Simulation summary

## CuKNb$_2$O$_6$ [R32], V$_{Cu}^{×}$ center, 40-atom supercell
DFT (PBE) results
net spin moment of the cell: 1 μB
largest spin moment on one atom: 0.269 μB

## GeNi$_2$Si [Pmn2$_1$]
DFT (PBE) results
volume: 13.0 Å³/atom

## In$_2$Zn(101) surface [I4/mcm], 4.2 Å thick layer
DFT (PBEsol) results
mean distance to the nearest neighbour: 2.769 Å
distance between the film's outermost nuclei: 3.041 Å
shortest distance between two atoms: 2.620 Å

## AgCu$_3$Li$_4$S$_4$ [I$\bar{4}$2m]
PET-OMAD-S (machine-learned potential) results
formation energy: -0.72 eV/atom

## NbO$_{10}$Ta$_3$ [Amm2], V$_{Ta}^{×}$ center (site 1 of 3), 28-atom supercell
DFT (PBEsol) results
net spin moment of the cell: 5 μB

## Ba$_2$CuHgS$_4$ [P4/mmm], Bi$_{Hg}$ center, substituted fraction x = 1/4
DFT (PBEsol) results
lattice constant a: 4.500 Å
lattice constant c: 10.77 Å
mean distance from the doped site to its 2 nearest neighbours: 2.581 Å
change in volume per atom: -2.437 %

## Ge$_2$S$_6$Si [C2]
DFT (PBEsol) results
formation energy: -0.36 eV/atom

## GeHfO$_6$Si [P2]
DFT (PBEsol) results
density: 3.844 g/cm³
mean distance to the nearest neighbour: 1.695 Å
lattice constant a: 5.327 Å
lattice constant b: 6.098 Å
lattice constant c: 5.615 Å
β of the conventional cell: 117.3 °

## InN$_6$Sc$_5$ [C2/m]
DFT (PBE) results
lowest optical phonon at the zone centre (negative if imaginary): 149.9 cm⁻¹
mean electronic relative permittivity: 9.973

## Al$_3$As$_8$B$_5$ [Cm]
r²SCAN+rVV10 results
density of states within about 0.4 eV of the Fermi level: 0.067 states/eV per atom

## Sn2SbCl [R-3m], (11-20) surface, 9.0 Å film
DFT (PBE) results
ionization energy: 4.11 eV

## MgO$_8$P$_2$Si [Amm2], V$_{P}^{×}$ center (site 1 of 2), 24-atom supercell
SCAN results
net spin moment of the cell: 3 μB
largest spin moment on one atom: 0.793 μB

## CdHgSe$_2$Te$_2$Zn$_2$ [Pm]
DFT (PBEsol) results
lattice constant a: 7.434 Å
lattice constant b: 4.308 Å
lattice constant c: 7.448 Å
β of the conventional cell: 109.5 °

## GeSi3O8 [C2]
r2SCAN meta-GGA results
lattice constant a: 7.057 Å
lattice constant b: 7.053 Å
lattice constant c: 6.927 Å

## Hf$_2$S$_6$Zr, atomically thin sheet
DFT (PBEsol) results
mean distance to the nearest neighbour: 2.532 Å
height between the outermost atoms: 2.893 Å
lattice constant a: 6.251 Å
mean distance from S to its 3 nearest neighbours: 2.537 Å

## Ge$_4$NbSi$_2$Ta$_2$, film, in (001) orientation,, around 13 Å in thickness, indices relative to the ordered structure's axes, outermost Ge exchanged for V
r2SCAN meta-GGA results
density of states within about 0.2 eV of the Fermi level: 0.737 states/eV per atom
spin polarisation near the Fermi level: -6.63 %
largest spin moment on one atom: 1.684 μB

## InO$_4$ScZn [R3m]
DFT (PBE) results
bulk modulus: 142 GPa

## HfS$_3$SeSn [P3m1], Nb$_{Hf}$ center, substituted fraction x = 1/4
PBE+D3(BJ) results
remark: doubtful
net spin moment of the cell: 0.465 μB
largest spin moment on one atom: 0.269 μB

## GaGe$_4$InSc$_2$Te$_{10}$ [P3m1]
DFT (PBEsol) results
remark: doubtful: it includes the strain energy of another functional's geometry
energy of mixing from ScGe2InTe5 and ScGe2GaTe5 in the P3m1 structure: 1.359 meV/atom

## CrCuS$_2$ [R3m], Co$_{Cr}$ center, biaxial ε$_∥$ = +3% on (0001), 14.3% Co
DFT-LDA results
remark: doubtful: the moment doesn't fit the electron count, so bands are partly filled on this k-mesh
net spin moment of the cell: 17.8 μB
largest spin moment on one atom: 2.758 μB

## AsGa$_3$N$_2$ [Imm2]
MACE-MPA-0 (machine-learned potential) results
formation energy: -0.21 eV/atom

## body-centered cubic Mo(110) surface, 8.8 Å thick layer
revPBE results
remark: doubtful: it includes the strain energy of another functional's geometry
surface energy: 2.71 J/m2
measured: Mo (Im-3m): mean surface energy = 1.96 J/m² (solid-vapor, at the melting point)

## CCsNO(100) surface [Pnma], 11.7 Å thick layer
DFT (PBEsol) results
ionization energy: 5.85 eV

## PtSSe$_7$Sn$_3$ [Cm]
PET-OMat-S (machine-learned potential) results
shear modulus (Hill average): 19.75 GPa
Young's modulus (Hill average): 48.99 GPa
highest zone-centre vibration of the computed cell: 278.3 cm⁻¹
energy of mixing from Sn3PtS8 and Sn3PtSe8 in the R-3m structure: 3.342 meV/atom
Poisson's ratio (Hill average): 0.240
longitudinal speed of sound in a polycrystal: 3.135 km/s